LaPd3Si2 (space group Imma) by r²SCAN -> density 8.17 g/cc, energy relative to competing phases 74 meV per atom, cohesive energy per atom 5.09 eV per atom, DOS(E_F) 0.56 per eV per atom
O4PdRu (space group Cmmm) by r²SCAN -> density 7.06 g/cc, energy relative to competing phases -16 meV per atom, cohesive energy per atom 4.47 eV per atom, DOS(E_F) 0.30 per eV per atom
Ca3Hf3O12Y2 (space group P1) by r²SCAN -> density 6.53 g/cc, energy relative to competing phases 33 meV per atom, cohesive energy per atom 7.06 eV per atom
Na2CdO2 (space group C2) by r²SCAN -> density 4.45 g/cc, cohesive energy per atom 3.09 eV per atom
NaLiBaZnAs2 (space group C2/m), no spin by PBE -> density 4.13 g/cc, cohesive energy per atom 2.63 eV per atom
Re2SiTi (space group Fm-3m) by PBE -> density 13.12 g/cc, energy relative to competing phases 254 meV per atom, cohesive energy per atom 6.67 eV per atom, DOS(E_F) 0.77 per eV per atom
GaTaN2 (space group R-3m) by r²SCAN -> density 10.89 g/cc
β-HfIN by r2SCAN+rVV10 -> density 8.58 g/cc, energy relative to competing phases 40 meV per atom, cohesive energy per atom 5.95 eV per atom
CaLi2MgN2 (space group P2_1/m) by r²SCAN -> density 2.41 g/cc, cohesive energy per atom 3.50 eV per atom
Br2FMo (space group Pmmn) by r2SCAN+rVV10 -> density 4.70 g/cc, cohesive energy per atom 3.74 eV per atom
As3Bi2La3Ta (space group P6_3/mcm) by r²SCAN -> density 8.45 g/cc, energy relative to competing phases 93 meV per atom, cohesive energy per atom 4.82 eV per atom, DOS(E_F) 0.16 per eV per atom
LiBH4 (space group P42/nmc) by PBE -> density 0.69 g/cc, energy relative to competing phases 35 meV per atom, cohesive energy per atom 3.13 eV per atom; vs measured: LiBH4 (orthorhombic, Pnma): density = 0.66 g/cm³
MnSe (space group P63mc) by r2SCAN+rVV10 -> density 4.51 g/cc, energy relative to competing phases 28 meV per atom, cohesive energy per atom 3.98 eV per atom; vs measured: MnSe (Fm-3m): density = 5.45 g/cm³, cohesive energy = 680 kJ/mol, or 3.52 eV per atom (heats of formation)
AuRbS3 (space group C2/m) by r2SCAN+rVV10 -> density 4.39 g/cc, energy relative to competing phases 44 meV per atom, cohesive energy per atom 3.29 eV per atom
Sr2RuH4 (space group I4/mmm) by r²SCAN -> density 4.43 g/cc, energy relative to competing phases 71 meV per atom, cohesive energy per atom 3.28 eV per atom
O4RhV (space group Cmm2) by r²SCAN -> density 5.90 g/cc, cohesive energy per atom 5.41 eV per atom, DOS(E_F) 0.112 per eV per atom
Cl12Na5Ti2 (space group P-3) by r2SCAN+rVV10 -> density 2.27 g/cc, energy relative to competing phases 39 meV per atom, cohesive energy per atom 3.66 eV per atom, DOS(E_F) 0.50 per eV per atom
vysotskite (PdS) by r²SCAN -> density 6.61 g/cc, energy relative to competing phases -128 meV per atom, cohesive energy per atom 3.99 eV per atom; vs measured: density = 6.7 g/cm³ (tetragonal, 298 K), cohesive energy = 3.8 eV per atom
FeLiS2 (space group P1) by r2SCAN+rVV10 -> density 2.68 g/cc, energy relative to competing phases 48 meV per atom, cohesive energy per atom 4.06 eV per atom
BeFH (space group P3_2) by r2SCAN+rVV10 -> density 1.73 g/cc, cohesive energy per atom 4.12 eV per atom
BBe2BrO3 (space group P3) by r2SCAN+rVV10 -> density 2.68 g/cc, energy relative to competing phases 39 meV per atom, cohesive energy per atom 5.92 eV per atom
CaCu5-type Pt5Sr by PBE -> density 15.39 g/cc, energy relative to competing phases -113 meV per atom, cohesive energy per atom 5.42 eV per atom, DOS(E_F) 0.57 per eV per atom; vs measured: density = 16.14 g/cm³ (Cu5Ca type)
Ti2B2C (space group R-3m) by r²SCAN -> density 4.68 g/cc, energy relative to competing phases 11 meV per atom, cohesive energy per atom 6.92 eV per atom, DOS(E_F) 0.13 per eV per atom
Ta4V2Ni3Si3 (space group Amm2) by r²SCAN -> density 11.14 g/cc, cohesive energy per atom 6.28 eV per atom, DOS(E_F) 0.687 per eV per atom
MgO2Rb2 (space group Ibam) by r2SCAN+rVV10 -> density 4.07 g/cc, energy relative to competing phases 10 meV per atom, cohesive energy per atom 3.72 eV per atom
stishovite (O2Si) (space group P4_2/mnm), spin polarisation off by r²SCAN -> density 4.27 g/cc, cohesive energy per atom 6.33 eV per atom; vs measured: O2Si (stishovite, P42/mnm): density = 4.2874 g/cm³ (298 K, X-ray diffraction), cohesive energy = 1809.7 kJ/mol (298 K, enthalpy of atomisation from thermochemical data)
Rb2MnV2O6Cl2 (space group Cm) by r2SCAN+U -> density 3.32 g/cc, energy relative to competing phases 9 meV per atom
AcBiO6Ra2 (space group P2_1) by r²SCAN -> density 8.79 g/cc, energy relative to competing phases 85 meV per atom, cohesive energy per atom 5.00 eV per atom
ZrTaN2 (space group P63/mmc) by r²SCAN -> density 11.09 g/cc, energy relative to competing phases 137 meV per atom, cohesive energy per atom 7.32 eV per atom, DOS(E_F) 0.44 per eV per atom
K3Ti2F9 (space group Cm) by r2SCAN+U -> density 2.90 g/cc, energy relative to competing phases 68 meV per atom
O6TcTi2 (space group P-31m) by r2SCAN+U -> density 5.15 g/cc, energy relative to competing phases 62 meV per atom
beta-cristobalite-type GeO2 (space group I-42d) by r²SCAN -> density 3.60 g/cc, cohesive energy per atom 4.88 eV per atom; vs measured: GeO2 (amorphous, glass): density = 3.65 g/cm³; GeO2 (tetragonal, P42/mnm): cohesive energy = 4.9919 eV per atom (0 K)